When interstitial platinum in quartz (SiO2) (P3221) (net magnetization 1 μB (q = -1), 0 μB (q = -2), metastable geometry for q = -2) is calculated with HSE06 (remark: one charge is never the lowest (negative U); such values missed their lab check), the relaxation energy in charge state -1, from the equilibrium geometry of charge state -2 is 1.27 eV, the Huang–Rhys factor in charge state -1, starting from the geometry of charge state -2 is 59, the effective mode energy in charge state -1, one-dimensional -1/-2 configuration coordinate is 17 meV, the relaxation energy in charge state -2, from the equilibrium geometry of charge state -1 is 1.86 eV, the Huang–Rhys factor in charge state -2, starting from the geometry of charge state -1 is 67 and the effective mode energy in charge state -2, one-dimensional -1/-2 configuration coordinate is 24 meV.

We ran r2SCAN on an O atom (bonded to 1 Ga and 3 Zn at 1.86 to 2.23 Å) in amorphous In-Ga-Zn oxide (In:Ga:Zn = 1:3:6) (defect-free, quenched sample 1) (remark: such values missed their lab check; a learned potential made the glass) and found that its ¹⁷O NMR quadrupolar coupling parameter C_Q is -3.15 MHz and its asymmetry parameter η of the electric field gradient tensor is 0.88.

We ran transition-state theory on optB88-vdW//r2SCAN+rVV10 on the reaction [C2H3O2]* + AlMe3 → Me* + [C2H3O2]AlMe2* (AlMe3 = trimethylaluminium) at a full inhibitor layer of acetic acid (bound by AcOH → C2H3O2* + ½ H2; 6.7 per nm²) on bare Cu(111) surface (1.48 nm² slab cell, gas phase at 10 Pa) (remark: not checked against measurements; from a constrained structure, not a true saddle; the product can fall back, so it assumes a further step that takes 1 s; the top may be a constrained point on the way into the layer; with estimated vibrations) and found that its log10(r_net / s⁻¹) per site at 150 °C, competing reactions neglected is -0.2, its log10(r_net / s⁻¹) per site at 250 °C, competing reactions neglected is -0.2 and its log10(r_net / s⁻¹) per site at 350 °C, competing reactions neglected is -0.8.

When an In atom (bonded to 3 Cl, and to 2 O of the surface) of intact adsorbed InCl3 on bare a-InGaZnO4 surface (surface concentration Γ = 0.86 nm⁻²) is calculated with HSE06 ΔSCF on r2SCAN+rVV10 geometries (remark: its lab check passed, but had no case like this; one small patch, and a learned potential made the glass; its calibration, in a metal, may not carry over), the In 3d5/2 core-level binding energy (CLBE, from the surface's pre-adsorption vacuum level, aligned to one measured peak) is 451.28 eV.

When gaseous HfOI⁻ (singlet, anion of: iodooxohafnium) is calculated with ωB97X-D3(BJ), the Hirshfeld charge on Hf is -0.05 e, the Hirshfeld charge on O is -0.57 e and the Hirshfeld charge on I is -0.38 e.

We ran PBEsol on r2SCAN geometries on a primary knock-on silicon atom in Si (Fd-3m) (PKA coordinated by 4 Si, 144-atom supercell, 0 K, recoil direction [1 0.47 0.85], 16° from the direction to a bonded neighbor, impact parameter 0.7 Å with the Si atom 2.3 Å ahead, single trajectory, PKA energy 14.3 eV) (remark: not checked against measurements) and found that its maximum potential energy along the trajectory relative to the perfect crystal is 10.37 eV.

We ran harmonic transition-state theory on RPBE//rev-vdW-DF2 on the reaction Al(C2H5)Br* → AlBr* + C2H5* on Al-terminated Al3Ti(110) and found that its log10 of the forward rate constant in s⁻¹ at 200 °C is 7.5, its log10 of the forward rate constant in s⁻¹ at 300 °C is 8.3, its log10 of the forward rate constant in s⁻¹ at 400 °C is 8.9 and its log₁₀(k_−1/s⁻¹), reverse step, per site with θ = 1 for each reacting adsorbate, T = 300 °C is 11.2.

When aqueous Ge–H oxidation of Ge, modeled by the cluster Ge(GeH3)F2-H, with HO2⁻ as the oxidizing agent (3 addl. explicit H2O, 1 M etchant, alt. path (not lowest found), stepwise oxidation) is calculated with ωB97M-V/SMD//B3LYP-D4 (remark: this method missed its lab check; probably too high, as this functional overestimates saddles with a long O-O bond; ωB97M-V's barriers for Ge and SiGe are far above those from measured etch rates), the activation free energy at 25 °C (largest rise from the reactants or any earlier minimum) is 144.4 kJ mol⁻¹.

We ran optB88-vdW//r2SCAN+rVV10 on (cyclopentadienyl)tris(dimethylamido)hafnium adsorbed on a full inhibitor layer of methanethiol (bound by MeSH + OH* → CH3S* + H2O; 3.3 per nm²) on amorphous HfO2 with 6.7 OH per nm² (1.19 nm² cell) (remark: not checked against measurements; one patch of a glass that a learned potential made) and found that its non-dissociative adsorption energy (negative if bound) is -1.26 eV.

We ran r2SCAN+rVV10 on a surface O atom (bonded to 3 Al, and to Mg of the adsorbate; 2.6 Å below the adsorbate-free surface's top heavy atom; one of 2 alike) beside intact adsorbed MgCp2 on amorphous Al2O3 with 7.2 OH per nm² (coverage 0.90 per nm²) (remark: one small patch, and a learned potential made the glass; the surface is metastable, as it has a lower form; partly dissociated, with a bond stretched by over 18%; a bond of the surface opens) and found that its minimum O–Al bond length is 1.78 Å, its max. O-Al bond distance is 2.02 Å and its O(surface)-Mg(adsorbate) bond distance is 2.27 Å.

We ran HSE06 on a substitutional titanium impurity at the gallium site next to a gallium vacancy in β-Ga2O3 (charge 0, spin 1, on the Ga site with 4 O at a mean 1.84 Å and the Ga site with 4 O at a mean 1.84 Å, about C2h symmetry, nucleus: O with 2 Ga at 1.98 Å, with the most spin, mean of 2 alike) and found that its p-orbital spin population in the atom's PAW sphere is 0.736 electrons.

When a Ga atom (with a share of the trapped electrons; neighbours O at 1.84, 1.84 and 1.89 Å; nearest metal In at 2.59 Å; 1.61 Å from the defect) at an O vacancy (charge 0; the missing O was bonded to 1 In, 1 Ga and 1 Zn; nearest metals Ga at 1.6 Å, Zn at 1.8 Å, In at 2.0 Å, Zn at 3.4 Å and Ga at 3.5 Å) in amorphous In-Ga-Zn-O (In:Ga:Zn = 1:2:1) is calculated with r2SCAN (remark: such values missed their lab check; a learned potential made the glass), the C_Q(⁷¹Ga) is 11.7 MHz and the asymmetry parameter η of the electric field gradient tensor is 0.57.

When the vapor-phase ligand metathesis of GeCl4 with AlH3 giving GeHCl3 and AlH2Cl is calculated with CCSD(T)//ωB97X-D3(BJ) (remark: not checked against measurements), the ΔH_r(T = 298 K) is -106.0 kJ mol⁻¹.

We ran B3LYP-D4/C-PCM with no outer waters on aqueous [CrO(O2)2(H2O)] (roughly pentagonal pyramidal, singlet, ligand bound by 4 O; ligand, in any protonation state: peroxide) and found that its shortest Cr–O bond distance to the ligand is 1.801 Å, its longest bond length from Cr to the ligand's O is 1.833 Å, its Cr–O(oxido) bond length is 1.537 Å and its d(Cr–OH2) is 2.025 Å.

We ran r2SCAN + one-dimensional multiphonon theory with HSE06 coupling on the silicon self-interstitial in beta-Si3N4 (net magnetization 1 μB (q = -3), 0 μB (q = -4), metastable geometry for q = -3) (remark: an unsure charge correction; the repulsion is overstated; such values missed their lab check badly, and real capture can be far faster) and found that its σ_n(T = 300 K) for direct multiphonon capture of an electron at a defect of charge -3 is 3.6e-23 cm².

We ran harmonic transition-state theory on rev-vdW-DF2 on the reaction CH3CHNCH3* → CH3CNCH3* + H* on Ru(10-11) (remark: this method missed its lab check on barriers) and found that its log10 of the forward rate constant in s⁻¹ at 200 °C is 12.9, its log10 of the forward rate constant in s⁻¹ at 300 °C is 13.0, its log10 of the forward rate constant in s⁻¹ at 400 °C is 13.0, its log₁₀(k_−1/s⁻¹), reverse step, per site with θ = 1 for each reacting adsorbate, T = 300 °C is 6.4 and its log₁₀ of the surface reaction probability per collision from the gas phase at 300 °C is 0.0.